Simulation summary

HgScCsF$_{6}$ (space group P312) by SevenNet-0 (machine-learned potential) → G$_{Hill}$ 8.13 GPa, E$_{Hill}$ 21.75 GPa, C$_{11}$ 44.97 GPa, C$_{12}$ 29.08 GPa, C$_{13}$ 12.49 GPa, C$_{33}$ 23.48 GPa
InGeTe$_{2}$ (space group Fd$\bar{3}$m) by PET-MAD-S 1.6 (machine-learned potential) → G$_{Hill}$ 23.99 GPa, E$_{Hill}$ 60.75 GPa, highest zone-center phonon frequency of the computed cell 141.7 cm^-1, total-energy difference E − E(ordered R$\bar{3}$m) -0.062 meV per atom, Poisson's ratio (Hill) 0.266, longitudinal acoustic velocity (polycrystalline average) 3.414 km/s
Al5P2As2Sb (space group C2), on the lattice of Ga5P2As2Sb by GGA-PBEsol → G$_{Hill}$ 39.14 GPa, E$_{Hill}$ 100.7 GPa, Poisson's ratio (Hill) 0.286, longitudinal acoustic velocity (polycrystalline average) 6.162 km/s, polycrystalline shear wave velocity 3.371 km/s
Sr6CSeCl6 (space group P4/mmm) by WC → G$_{Hill}$ 20.62 GPa, E$_{Hill}$ 52.27 GPa, C$_{11}$ 93.46 GPa, C$_{12}$ 10.65 GPa, C$_{13}$ 11.67 GPa, C$_{33}$ 82.99 GPa